Relaxed structures from a DFT study of interstitial In near the interface of amorphous HfO2 on amorphous In3GaZn2O8

They can include metastable forms and reference structures, such as a clean host or a free molecule. Learned potentials proposed many of the starting structures, and made any amorphous part.

A periodic cell (Ga10Hf40In31O160Zn20, charge +3), relaxed in r2SCAN:
261
Lattice="11 0 0 0 11 0 0 0 26.6804" pbc="T T T"
O 4.371 5.731 0.335
In 1.734 9.253 0.265
O 5.078 0.004 0.524
Ga 0.858 4.074 0.741
O 3.479 8.259 0.746
In 9.658 1.825 0.937
O 10.534 5.392 0.92
Zn 5.047 1.878 1.047
O 0.427 7.781 1.15
O 6.994 5.311 1.436
Zn 6.926 7.407 1.419
O 7.447 9.625 1.48
O 8.874 7.334 1.631
In 9.643 9.388 1.795
O 0.604 2.613 1.927
O 0.736 10.196 1.941
In 1.895 0.943 1.991
O 1.959 5.038 1.992
In 4.852 9.504 1.962
In 3.663 6.499 2.098
Zn 7.226 0.423 2.163
In 8.882 5.252 2.311
O 3.573 2.162 2.408
Zn 5.901 4.105 2.415
Ga 0.741 6.436 2.414
O 9.261 0.406 2.471
O 6.399 2.261 2.479
O 9.154 3.197 2.735
O 5.392 7.605 2.772
O 3.146 10.418 3.007
Zn 2.998 3.787 3.278
O 2.136 7.278 3.358
O 4.596 4.995 3.5
O 5.81 10.709 3.512
O 10.522 5.861 3.673
In 1.577 9.206 3.734
Zn 4.294 0.894 3.808
Zn 7.774 2.374 3.863
O 10.29 9.071 3.91
In 10.976 3.423 3.959
O 7.89 5.606 4.237
O 0.715 1.314 4.279
In 9.996 0.121 4.5
In 5.796 6.527 4.603
In 9.244 7.355 4.635
O 1.85 3.913 4.823
O 8.038 0.66 4.884
O 7.27 8.021 5.008
In 6.639 9.91 5.255
O 3.634 1.527 5.481
O 7.001 3.058 5.547
O 9.762 3.645 5.641
Ga 8.06 4.606 5.83
O 1.862 9.139 5.815
O 3.966 6.908 5.863
In 1.577 1.316 6.199
In 2.592 5.319 6.152
O 6.261 5.377 6.341
Zn 5.271 3.432 6.387
O 4.759 9.756 6.362
O 10.708 0.044 6.525
O 9.894 7.87 6.538
Ga 3.401 8.49 6.616
In 7.621 1.415 6.824
Ga 4.295 0.48 6.873
Zn 0.277 9.157 6.94
O 7.442 10.37 7.142
O 5.594 1.661 7.444
O 3.844 4.171 7.358
O 8.723 5.246 7.483
O 1.03 5.521 7.467
In 10.535 4.011 7.641
O 2.711 0.342 7.761
Zn 6.083 6.478 7.804
O 0.785 2.303 7.911
Ga 9.052 7.023 7.89
O 9.046 2.26 8.009
O 3.011 8.101 8.444
In 10.315 0.521 8.571
O 7.441 7.64 8.625
O 0.543 9.691 8.863
Zn 1.358 6.66 8.982
In 7.029 9.819 9.059
O 10.306 6.956 9.242
Zn 5.395 1.462 9.432
Zn 1.887 2.104 9.443
In 4.287 4.382 9.375
In 2.643 9.99 9.414
O 5.29 6.329 9.546
O 7.263 0.949 9.734
In 8.18 3.105 9.706
O 9.111 9.974 9.706
O 4.835 10.537 9.651
O 3.77 2.429 9.881
O 6.179 3.541 9.931
O 9.979 4.199 9.854
O 2.7 5.549 10.157
Ga 10.524 8.717 10.239
O 10.282 1.312 10.521
In 3.728 7.322 10.573
O 2.107 0.5 10.712
O 1.229 7.723 10.726
Ga 9.749 5.891 10.784
In 6.96 7.062 10.796
O 6.539 9.084 11.024
In 8.541 0.392 11.306
O 1.466 2.98 11.254
O 7.966 5.323 11.326
O 9.114 7.668 11.284
O 3.416 9.134 11.486
Ga 5.068 10.117 11.524
O 8.249 2.546 11.842
Zn 0.595 0.379 11.854
In 3.297 1.877 11.911
In 10.406 3.082 11.866
In 6.21 3.13 12.005
In 1.97 4.82 12.019
O 10.85 9.609 12.035
O 4.081 3.967 12.211
O 10.826 5.244 12.192
O 5.434 1.126 12.269
O 5.272 6.841 12.316
In 1.473 8.281 12.726
In 9.192 8.682 13.104
O 8.036 10.501 13.09
O 10.71 1.465 13.21
Ga 4.601 5.398 13.292
Zn 7.952 5.408 13.284
O 2.653 6.424 13.272
O 5.174 9.897 13.486
O 2.549 0.94 13.587
O 6.303 4.399 13.655
Zn 5.855 8.049 13.821
O 1.192 3.878 13.931
O 7.716 7.379 13.92
O 10.785 7.483 13.855
Hf 6.367 0.396 14.274
O 9.268 4.574 14.396
Hf 0.057 5.581 14.429
Zn 3.378 10.351 14.376
O 2.28 8.74 14.631
Hf 1.161 2.005 14.745
Zn 9.762 0.696 14.812
O 5.278 2.006 15.028
O 4.331 5.374 15.117
O 0.472 10.944 15.405
O 8.039 0.419 15.451
Hf 3.15 7.064 15.474
O 4.965 8.045 15.563
O 10.431 2.427 15.721
Zn 8.344 6.828 15.679
Hf 5.824 3.958 15.751
O 1.52 5.91 15.898
O 5.711 10.745 16.068
O 2.482 2.448 16.209
O 7.497 2.84 16.349
O 10.024 5.999 16.256
O 3.07 10.783 16.289
Hf 9.249 3.909 16.447
O 7.009 5.475 16.354
Hf 1.346 9.774 16.738
Hf 4.323 1.279 16.812
O 7.66 8.036 17.009
Hf 5.802 8.967 17.187
O 4.716 3.448 17.306
O 2.527 7.909 17.297
Hf 7.814 1.003 17.379
O 10.798 8.324 17.397
O 0.128 4.157 17.601
Hf 0.637 6.446 17.709
O 9.499 10.744 17.69
Hf 2 3.364 17.92
O 8.632 4.695 18.218
O 5.933 1.3 18.258
O 9.234 2.139 18.281
Hf 7.075 6.045 18.357
O 5.299 7.396 18.362
Hf 9.043 8.868 18.365
O 4.502 9.917 18.513
O 7.214 10.08 18.478
O 1.29 10.712 18.497
O 3.371 1.925 18.646
O 2.192 5.213 18.725
O 0.895 2.175 19.127
Hf 10.488 0.609 19.277
Hf 5.253 3.019 19.442
O 5.989 4.841 19.35
Hf 3.624 8.174 19.402
Hf 10.059 3.726 19.463
O 10.68 5.906 19.517
O 8.336 7.228 19.479
O 1.506 7.743 19.735
O 10.021 9.522 20.015
Hf 5.901 10.712 20.036
Hf 2.518 0.707 20.092
O 6.848 2.435 20.47
O 4.53 1.059 20.706
O 9.832 1.986 20.733
O 8.71 4.541 20.738
Hf 1.544 5.808 20.67
O 3.646 6.59 20.659
O 2.73 9.738 20.736
O 5.089 9.042 20.895
O 0.652 0.215 21.019
O 0.503 4.025 21.045
O 4.316 3.7 21.137
Hf 9.299 6.384 21.162
Hf 0.72 9.1 21.21
O 7.348 10.659 21.364
O 2.318 1.952 21.713
O 0.121 7.004 21.885
Hf 7.504 3.471 21.984
Hf 0.338 2.169 22.105
O 8.027 7.639 22.093
Hf 4.428 5.501 22.223
O 6.441 5.198 22.394
O 2.286 5.656 22.549
Hf 3.921 9.141 22.603
Hf 4.168 2.159 22.658
Hf 8.217 9.55 22.675
O 1.979 8.578 22.827
O 10.232 9.416 22.801
O 4.221 0.039 23.11
O 8.896 5.405 23.095
O 6.21 2.355 23.244
O 8.906 2.633 23.288
O 4.824 7.376 23.276
O 4.053 4.057 23.621
O 0.617 0.683 23.732
O 0.462 3.265 23.826
Hf 7.284 6.594 23.812
Hf 1.372 6.878 23.845
O 7.296 8.655 24.277
O 8.63 10.935 24.271
Hf 9.743 4.213 24.549
O 3.233 1.837 24.56
Hf 7.53 1.719 24.697
Hf 10.524 10.254 24.698
O 6.149 0.192 24.934
O 10.954 5.914 24.919
O 3.758 9.199 24.86
O 5.775 5.797 24.997
O 2.822 6.304 25.068
O 0.603 8.504 25.25
Hf 4.146 0.118 25.262
Hf 1.201 1.894 25.277
O 8.079 3.508 25.522
O 8.42 6.268 25.519
Hf 3.883 4.311 25.593
Hf 4.506 7.379 25.59
Hf 7.302 9.881 26.075
O 10.874 0.559 26.218
O 10.63 3.122 26.202
O 9.312 9.144 26.229
O 5.329 3.141 26.327
O 2.202 3.502 26.295
Zn 6.787 4.701 26.302
Hf 10.056 7.11 26.362
O 2.409 0.309 26.524
O 6.046 8.295 26.567
O 7.934 0.953 26.672

A periodic cell (Ga10Hf40In31O160Zn20, charge +3), relaxed in r2SCAN:
261
Lattice="11 0 0 0 11 0 0 0 26.6804" pbc="T T T"
O 4.364 5.739 0.339
In 1.719 9.244 0.255
O 5.062 0.015 0.514
Ga 0.842 4.078 0.734
O 3.465 8.261 0.732
In 9.635 1.829 0.925
O 10.504 5.385 0.908
Zn 5.017 1.88 1.057
O 0.412 7.775 1.144
O 6.994 5.314 1.42
Zn 6.909 7.396 1.414
O 7.401 9.639 1.478
O 8.856 7.342 1.652
In 9.603 9.392 1.768
In 1.875 0.941 1.942
O 0.587 2.61 1.92
In 4.848 9.509 1.942
O 0.683 10.21 1.895
O 1.942 5.063 1.958
In 3.631 6.521 2.094
Zn 7.185 0.437 2.172
In 8.872 5.235 2.304
O 9.215 0.404 2.441
O 3.549 2.147 2.422
Zn 5.86 4.133 2.378
Ga 0.717 6.435 2.413
O 6.388 2.288 2.452
O 9.136 3.182 2.751
O 5.367 7.615 2.753
O 3.104 10.401 2.938
Zn 2.99 3.802 3.237
O 2.091 7.306 3.354
O 4.569 5.022 3.464
O 5.75 10.724 3.52
O 10.498 5.863 3.664
In 1.514 9.233 3.675
Zn 4.202 0.858 3.828
Zn 7.698 2.433 3.869
O 10.257 9.08 3.893
In 10.966 3.368 3.957
O 7.882 5.607 4.222
O 0.65 1.263 4.279
In 9.912 0.119 4.447
In 5.744 6.576 4.601
In 9.199 7.362 4.562
O 1.814 3.951 4.735
O 7.961 0.669 4.843
O 7.257 8.072 4.902
In 6.584 9.918 5.261
O 3.462 1.28 5.519
O 6.991 3.107 5.591
O 9.752 3.635 5.646
O 3.82 6.943 5.708
Ga 8.057 4.632 5.813
O 1.788 9.39 5.778
In 2.541 5.315 6.085
In 1.5 0.956 6.194
O 6.294 5.524 6.309
O 4.738 9.681 6.412
O 9.867 7.765 6.507
Ga 3.29 8.499 6.52
O 10.537 10.989 6.509
Zn 5.417 3.621 6.733
In 7.609 1.418 6.761
Ga 4.259 0.398 6.928
Zn 0.164 9.124 6.903
O 7.418 10.366 7.167
O 5.576 1.601 7.377
O 3.71 4.192 7.362
O 0.993 5.491 7.446
In 10.634 3.909 7.576
O 8.736 5.135 7.557
O 0.762 2.14 7.883
Ga 9.101 6.927 7.898
O 2.734 0.254 7.951
O 8.922 2.235 8.084
Zn 6.119 6.173 8.053
O 2.745 8.082 8.253
In 10.217 0.575 8.555
O 6.141 4.165 8.683
O 7.5 7.467 8.702
O 0.307 9.718 8.847
Zn 1.415 6.689 8.933
In 6.959 9.539 8.992
Zn 2.131 1.889 9.221
Zn 5.476 1.493 9.31
In 8.023 3.728 9.328
O 10.367 6.994 9.259
In 4.129 4.479 9.388
In 2.422 9.738 9.515
O 8.864 10.155 9.739
O 5.229 10.622 9.654
O 10.032 4.221 9.802
O 5.17 6.45 9.755
O 3.92 2.45 9.893
O 2.573 5.62 10.245
O 7.067 2.058 10.33
Ga 10.392 8.774 10.258
O 10.212 1.307 10.534
O 2.072 0.442 10.657
O 1.27 8.012 10.713
Ga 9.817 5.915 10.77
In 6.936 6.989 10.945
O 1.588 2.993 11.126
O 7.949 5.152 11.146
In 3.697 7.212 11.069
O 6.589 8.992 11.087
In 8.392 0.617 11.256
O 9.091 7.619 11.3
O 3.539 9.222 11.379
Ga 5.182 10.115 11.533
In 10.539 3.071 11.626
Zn 0.567 0.36 11.823
In 3.251 1.806 11.861
O 10.705 9.652 12.037
In 6.199 2.884 12.072
O 4.216 3.964 12.112
In 1.997 4.745 12.136
O 10.783 5.201 12.194
O 5.311 1.004 12.318
O 5.371 6.803 12.485
O 8.321 2.537 12.637
In 1.314 8.305 12.788
Zn 8.18 4.604 13.021
O 7.896 10.613 12.963
O 10.829 1.575 13.118
O 2.712 6.528 13.079
In 9.084 8.786 13.109
Ga 4.77 5.281 13.327
O 5.156 9.845 13.545
O 2.511 0.913 13.553
O 6.345 4.256 13.676
O 10.717 7.461 13.842
O 1.214 3.935 13.957
O 7.72 7.608 14.028
Zn 5.888 8.073 13.951
Zn 9.216 1.623 14.249
Hf 6.353 0.355 14.305
Zn 3.367 10.356 14.351
O 9.178 4.764 14.543
Hf 0.037 5.58 14.486
O 2.265 8.728 14.619
Hf 1.091 1.862 14.811
O 5.266 1.964 15.064
O 4.326 5.351 15.093
O 8.101 0.528 15.338
O 0.589 0.017 15.489
Hf 3.177 7.088 15.485
O 10.339 2.556 15.59
Zn 8.336 6.756 15.609
O 4.968 8.027 15.656
Hf 5.831 3.925 15.803
O 1.535 5.957 15.878
O 2.461 2.386 16.223
O 5.858 10.733 16.151
O 3.181 10.702 16.29
O 7.502 2.845 16.361
O 7.013 5.443 16.405
O 10.055 6.02 16.354
Hf 9.226 3.969 16.547
Hf 1.381 9.786 16.76
Hf 4.352 1.227 16.856
O 7.68 7.966 17.053
Hf 5.851 8.951 17.248
Hf 7.862 0.955 17.311
O 4.692 3.435 17.327
O 2.585 7.884 17.314
O 10.862 8.335 17.412
O 0.153 4.119 17.608
Hf 0.683 6.453 17.734
O 9.521 10.717 17.68
Hf 2.035 3.339 17.923
O 9.268 2.13 18.242
O 5.986 1.3 18.27
O 8.634 4.69 18.312
Hf 7.086 6.063 18.39
O 5.335 7.396 18.436
Hf 9.079 8.838 18.356
O 4.534 9.928 18.54
O 7.259 10.057 18.507
O 1.334 10.706 18.518
O 3.397 1.894 18.661
O 2.22 5.198 18.73
O 0.924 2.157 19.137
Hf 10.508 0.59 19.267
O 5.997 4.83 19.357
Hf 3.646 8.178 19.427
Hf 5.273 3.008 19.459
Hf 10.097 3.699 19.488
O 10.711 5.886 19.528
O 8.372 7.221 19.509
O 1.524 7.73 19.736
O 10.047 9.513 20.008
Hf 5.942 10.731 20.049
Hf 2.539 0.695 20.112
O 6.864 2.432 20.492
O 4.552 1.062 20.723
O 9.853 1.959 20.721
Hf 1.565 5.79 20.675
O 3.658 6.594 20.68
O 8.768 4.509 20.791
O 2.748 9.724 20.751
O 5.118 9.061 20.919
O 0.668 0.2 21.024
O 4.323 3.698 21.147
O 0.535 4.001 21.054
Hf 9.317 6.369 21.179
Hf 0.732 9.09 21.215
O 7.381 10.679 21.379
O 2.328 1.941 21.727
O 0.135 6.992 21.892
Hf 7.506 3.478 22
Hf 0.348 2.145 22.108
O 8.038 7.628 22.102
Hf 4.433 5.498 22.24
O 6.445 5.205 22.391
O 2.291 5.646 22.558
Hf 3.932 9.14 22.612
Hf 4.175 2.161 22.667
Hf 8.227 9.54 22.673
O 1.987 8.569 22.833
O 10.242 9.407 22.8
O 4.217 0.041 23.114
O 8.889 5.406 23.119
O 6.213 2.359 23.257
O 8.917 2.623 23.284
O 4.832 7.374 23.288
O 4.056 4.054 23.632
O 0.624 0.673 23.73
O 0.466 3.256 23.825
Hf 7.276 6.599 23.819
Hf 1.367 6.872 23.844
O 7.29 8.659 24.273
O 8.633 10.928 24.264
Hf 9.747 4.201 24.546
O 3.232 1.839 24.566
Hf 7.538 1.706 24.69
Hf 10.522 10.252 24.697
O 6.146 0.188 24.925
O 10.945 5.91 24.92
O 3.756 9.198 24.86
O 5.765 5.788 24.996
O 2.813 6.299 25.071
O 0.59 8.498 25.245
Hf 4.14 0.118 25.259
Hf 1.199 1.892 25.274
O 8.079 3.5 25.517
O 8.399 6.283 25.532
Hf 3.872 4.316 25.603
Hf 4.499 7.376 25.59
Hf 7.288 9.881 26.069
O 10.858 0.567 26.207
O 10.625 3.121 26.199
O 9.299 9.144 26.229
O 2.196 3.491 26.305
Zn 6.785 4.692 26.29
O 5.313 3.155 26.353
Hf 10.045 7.104 26.359
O 2.392 0.302 26.508
O 6.039 8.291 26.559
O 7.924 0.95 26.657

A periodic cell (Ga10Hf40In31O160Zn20, charge +1), relaxed in r2SCAN:
261
Lattice="11 0 0 0 11 0 0 0 26.6804" pbc="T T T"
O 4.356 5.722 0.328
In 1.728 9.25 0.272
O 5.063 0.001 0.518
Ga 0.845 4.078 0.74
O 3.475 8.251 0.729
In 9.63 1.829 0.948
O 10.517 5.39 0.907
Zn 5.053 1.877 1.053
O 0.411 7.78 1.133
O 6.992 5.302 1.431
Zn 6.916 7.397 1.418
O 7.424 9.632 1.476
O 8.865 7.339 1.597
In 9.629 9.387 1.796
O 0.579 2.615 1.915
O 0.715 10.198 1.925
In 1.866 0.947 2.01
O 1.942 5.04 1.991
In 4.856 9.501 1.959
In 3.655 6.492 2.096
Zn 7.217 0.41 2.228
In 8.882 5.261 2.313
O 3.557 2.163 2.387
Ga 0.737 6.45 2.407
O 9.235 0.4 2.478
O 6.391 2.261 2.501
Zn 5.913 4.115 2.455
O 9.13 3.196 2.738
O 5.381 7.604 2.75
O 3.136 10.406 2.957
Zn 3.011 3.786 3.292
O 2.126 7.315 3.314
O 4.582 5.013 3.472
O 5.802 10.7 3.534
O 10.526 5.881 3.668
In 1.57 9.228 3.745
Zn 4.288 0.885 3.773
Zn 7.75 2.402 3.916
O 10.294 9.081 3.897
In 10.966 3.414 3.955
O 0.68 1.294 4.238
O 7.908 5.641 4.202
In 9.963 0.117 4.513
In 5.769 6.6 4.621
In 9.251 7.371 4.652
O 1.841 3.877 4.815
O 8.024 0.686 4.931
O 7.294 8.098 4.88
In 6.65 9.945 5.319
O 3.504 1.385 5.413
O 7.046 3.098 5.606
O 9.778 3.655 5.641
O 3.861 6.9 5.736
Ga 8.08 4.66 5.806
O 1.88 9.202 5.818
In 1.54 1.337 6.182
In 2.591 5.271 6.171
O 6.307 5.51 6.284
O 4.749 9.716 6.356
O 10.706 0.089 6.524
O 9.901 7.99 6.527
Ga 3.397 8.442 6.602
Zn 5.481 3.608 6.73
Ga 4.238 0.442 6.811
In 7.622 1.459 6.905
Zn 0.318 9.216 6.965
O 7.462 10.389 7.202
O 5.554 1.579 7.379
O 3.783 4.149 7.409
O 8.804 5.381 7.393
O 1.018 5.561 7.456
In 10.538 4.036 7.653
O 2.718 0.41 7.829
O 0.81 2.333 7.904
Ga 9.127 7.126 7.905
O 9.038 2.321 8.096
Zn 6.454 6.102 8.071
O 2.972 8.096 8.421
In 10.324 0.597 8.565
O 6.39 4.1 8.592
O 7.534 7.63 8.725
O 0.539 9.752 8.877
Zn 1.411 6.681 8.988
In 7.04 9.771 9.109
Zn 5.343 1.329 9.336
Zn 2.068 2.094 9.335
O 10.384 7.042 9.252
In 4.39 4.453 9.395
In 2.647 9.97 9.428
O 4.867 10.435 9.637
In 8.02 3.397 9.685
O 5.339 6.42 9.702
O 9.098 10.046 9.729
O 7.207 1.078 9.777
O 10.006 4.268 9.795
O 3.933 2.479 9.932
O 2.738 5.587 10.192
Ga 10.529 8.785 10.261
O 10.385 1.28 10.52
In 3.737 7.366 10.626
O 2.179 0.528 10.699
Ga 9.806 5.957 10.768
O 1.285 7.815 10.752
In 6.978 7.106 10.982
O 6.574 9.127 11.132
O 1.57 3.042 11.156
O 8.012 5.329 11.179
In 8.568 0.538 11.276
O 9.146 7.704 11.312
O 3.441 9.168 11.559
Ga 5.075 10.144 11.584
In 6.053 2.982 11.725
In 10.55 3.079 11.683
Zn 0.669 0.376 11.866
O 8.409 2.725 11.853
In 3.269 1.893 11.957
In 2.004 4.866 12.071
O 10.835 9.654 12.058
O 10.844 5.271 12.177
O 5.336 0.989 12.306
O 3.923 3.962 12.398
O 5.21 6.821 12.441
In 1.39 8.319 12.794
Zn 8.162 4.497 12.955
In 9.136 8.773 13.119
O 8.055 10.68 13.067
O 10.739 1.492 13.174
Ga 4.854 5.245 13.316
O 2.289 6.461 13.467
O 2.482 0.913 13.596
O 5.16 9.869 13.601
O 6.365 4.157 13.664
O 1.146 3.873 13.94
O 10.694 7.556 13.927
Zn 5.812 8.041 13.926
O 7.667 7.627 13.988
Hf 6.354 0.369 14.303
O 9.276 4.662 14.44
Hf 0.101 5.651 14.429
Zn 3.358 10.353 14.392
Zn 9.723 0.696 14.714
Hf 1.112 2.023 14.746
O 2.232 8.768 14.72
O 5.24 1.946 15.07
O 4.37 5.358 15.088
Hf 3.108 7.004 15.448
O 0.422 10.937 15.413
O 8.047 0.348 15.471
Zn 8.329 6.757 15.543
O 4.89 8.012 15.644
O 10.365 2.402 15.707
Hf 5.843 3.898 15.756
O 1.531 5.829 15.98
O 5.745 10.732 16.147
O 2.452 2.427 16.222
O 7.508 2.794 16.347
O 7.036 5.417 16.341
O 10.038 6.004 16.287
O 3.059 10.776 16.315
Hf 9.25 3.919 16.441
Hf 1.325 9.756 16.698
Hf 4.32 1.242 16.843
O 7.644 7.943 17.033
Hf 5.804 8.924 17.206
O 4.721 3.409 17.315
O 2.5 7.855 17.328
Hf 7.808 0.951 17.378
O 10.796 8.314 17.407
O 0.099 4.103 17.622
Hf 0.631 6.443 17.731
O 9.488 10.699 17.7
Hf 1.976 3.336 17.926
O 8.617 4.649 18.236
O 5.937 1.276 18.301
O 9.214 2.079 18.32
Hf 7.085 6.024 18.331
O 5.29 7.373 18.403
Hf 9.027 8.822 18.352
O 4.488 9.892 18.529
O 7.213 10.034 18.503
O 1.28 10.681 18.5
O 3.358 1.914 18.667
O 2.177 5.17 18.762
O 0.882 2.137 19.145
Hf 10.476 0.562 19.28
O 5.977 4.829 19.329
Hf 5.245 3.011 19.444
Hf 3.59 8.147 19.375
Hf 10.039 3.676 19.472
O 10.666 5.868 19.534
O 8.332 7.189 19.489
O 1.471 7.707 19.745
O 9.999 9.48 20.023
Hf 5.892 10.693 20.04
Hf 2.502 0.676 20.085
O 6.828 2.444 20.5
O 4.517 1.037 20.716
Hf 1.522 5.773 20.678
O 3.619 6.586 20.67
O 2.718 9.702 20.731
O 9.824 1.942 20.754
O 8.705 4.51 20.753
O 5.09 9.033 20.915
O 0.646 0.178 21.029
O 4.295 3.692 21.138
O 0.484 3.992 21.062
Hf 9.285 6.356 21.162
Hf 0.703 9.071 21.209
O 7.342 10.662 21.371
O 2.306 1.926 21.712
O 0.098 6.979 21.903
Hf 7.485 3.475 22.006
Hf 0.33 2.14 22.107
O 8.023 7.626 22.096
Hf 4.405 5.493 22.22
O 6.418 5.202 22.387
O 2.266 5.635 22.559
Hf 3.909 9.128 22.594
Hf 4.153 2.145 22.651
Hf 8.209 9.541 22.67
O 1.965 8.56 22.827
O 10.222 9.403 22.809
O 4.199 0.027 23.112
O 8.862 5.38 23.101
O 6.188 2.353 23.259
O 8.888 2.619 23.301
O 4.807 7.364 23.282
O 4.037 4.048 23.619
O 0.612 0.668 23.741
O 0.444 3.247 23.828
Hf 7.262 6.594 23.811
Hf 1.354 6.868 23.845
O 7.276 8.655 24.269
O 8.614 10.929 24.267
O 3.218 1.832 24.557
Hf 9.731 4.198 24.551
Hf 7.514 1.713 24.703
Hf 10.507 10.247 24.703
O 6.132 0.185 24.93
O 10.932 5.905 24.912
O 3.744 9.191 24.859
O 5.759 5.784 24.995
O 2.804 6.295 25.067
O 0.587 8.499 25.249
Hf 4.127 0.112 25.26
Hf 1.185 1.883 25.286
O 8.064 3.506 25.527
O 8.398 6.279 25.511
Hf 3.872 4.3 25.59
Hf 4.489 7.372 25.59
Hf 7.284 9.883 26.076
O 10.846 0.559 26.219
O 10.613 3.117 26.202
O 9.294 9.148 26.224
O 5.319 3.124 26.314
O 2.185 3.501 26.29
Zn 6.766 4.692 26.306
Hf 10.037 7.112 26.356
O 2.387 0.306 26.512
O 6.041 8.283 26.556
O 7.919 0.954 26.665
